Calculated properties

According to PET-OMat-S (machine-learned potential), rocksalt stannous selenide in No. 225 (ε_[111] = -4.5%, uniaxial) has a min. optical phonon freq. at Γ (imag. as negative) of -41.40 cm-1.
According to DFT-r2SCAN, rhombohedral In7P5Sb2 in No. 160 has a min. optical phonon freq. at Γ (imag. as negative) of 23.89 cm-1, a mean κ_lat (T = 300 K) of 13.01 W/(m·K), a κph(300 K) perpendicular to the c axis of 14.52 W/(m·K), a c-axis lattice thermal conductivity at 300 K of 9.991 W/(m·K) and an orientation-averaged phonon thermal conductivity at 300 K for isotopically pure material of 13.06 W/(m·K).
At the DFT-r2SCAN level, Ba2Zn2SnAs in P-6m2 (on the lattice of Ba2Au2SnAs) shows an avg. NN distance rNN of 2.978 Å and a mean distance d_avg of the 3 nearest atoms from the Zn site of 2.679 Å.
According to LC-ωPBE, orthorhombic ScSCl in No. 59 has a theoretical band-gap energy of 8.1 eV.
At the SOGGA level, Ba4Ra2As3I3 in P-1 (remark: doubtful) shows a reciprocal of the direction-averaged inverse hole effective mass of 1.207 m_e.
At the DFT-HSE06 level, hexagonal AgNaSe in No. 194 shows a formation enthalpy of -0.7 eV per atom.
According to DFT-PBEsol, CaMg5As4 in P-3m1 (-4.5% biaxial strain in the (10-10) plane) has an atomic volume of 21 Å^3/atom.
At the WC level, hexagonal AlNi2Nb in No. 194 shows an atomic volume of 13 Å^3/atom.
At the PBEsol+D3(BJ) level, rhombohedral In3B2NP4 in No. 160 shows a DOS near EF (about ±0.2 eV) of 0.099 states/eV per atom.
According to PET-MAD-S 1.6 (machine-learned potential), monoclinic Zn2Mg2S3Se in No. 6 (ε_[010] = -0.8%, uniaxial) has an elastic strain energy of 0.313 meV per atom and a σ_uniaxial (tensile > 0) of -0.575 GPa.
According to DFT-r2SCAN, tetragonal Ga3AgAs2Se2 in No. 115 has a formation enthalpy of -0.5 eV per atom.
At the rVV10 level, monoclinic H4SnP2F2 in No. 12 (biaxial ε∥ = -1%, (001) plane) shows a min. optical phonon freq. at Γ (imag. as negative) of 42.40 cm-1.
At the r2SCAN+rVV10 level, orthorhombic AgCuNi2C8N8 in No. 38 shows a magnetization M of 0.1 μB per atom.
According to DFT-HSE06, cubic AlMnTe in No. 216 (lattice parameters set to MnRhTe values) (remark: doubtful) has a min. optical phonon freq. at Γ (imag. as negative) of 97.61 cm-1.
According to DFT-PBEsol, rhombohedral MgSr4Se5 in No. 166 has a min. optical phonon freq. at Γ (imag. as negative) of 48.29 cm-1, an ε∞ (isotropic average) of 5.734, a mean κ_lat (T = 300 K) of 3.423 W/(m·K), a κph(300 K) perpendicular to the c axis of 3.144 W/(m·K), a c-axis lattice thermal conductivity at 300 K of 3.981 W/(m·K) and an orientation-averaged phonon thermal conductivity at 300 K for isotopically pure material of 3.489 W/(m·K).
According to DFT-HSE06, orthorhombic NbHf3C4 in No. 65 has a theoretical band-gap energy of 0.0 eV.
According to GW (G0W0 from HSE06), monoclinic Ga2AlP2Sb in No. 8 (biaxial ε∥ = +1%, (100) plane) has a theoretical band-gap energy of 1.8 eV.
According to DFT (LDA), rhombohedral Pb3Ge4S3Se4 in No. 160 has a formation enthalpy of -0.4 eV per atom.
According to DFT-PBEsol, orthorhombic NiIrW2 in No. 25 has a bulk modulus of 325 GPa.
At the DFT-HSE06 level, trigonal TiTaN2 in No. 157 shows an atomic volume of 11 Å^3/atom.
According to DFT-HSE06, cubic CuWTa2 in No. 225 has an atomic volume of 16 Å^3/atom.
At the HSE12s+SOC level, monoclinic Ta6O in No. 12 (biaxial ε∥ = -2.4%, (001) plane) shows a DOS near EF (about ±0.2 eV) of 0.394 states/eV per atom, an elastic strain energy of 23.54 meV per atom and a mean biaxial stress (tension positive) of -10.04 GPa.
At the MACE-MPA-0 (machine-learned potential) level, rhombohedral NbV6 in No. 148 shows an atomic volume of 14 Å^3/atom.
At the evGW0@r2SCAN level, trigonal MgCa2S3 in No. 164 shows a theoretical smallest direct gap of 5.590 eV.